Computed values

With r²SCAN, we obtain for orthorhombic HgLiMg3 [#63] a ratio of the second-greatest to the greatest of the three principal plasma energies of 0.97, a share of sunlight that a flat surface absorbs of 29 %, a transmittance of daylight through a film 200 nm thick of 0.00 %, a plasmonic quality −ε1/ε2 at 555 nm of 0.77, a reflectance at 555 nm of 73 % and a contrast of the reflectance between polarisations at 555 nm of 8 points.

Calculations on monoclinic Te3Zr [#11] with r2SCAN+rVV10 yield an energy of formation of -0.83 eV/atom.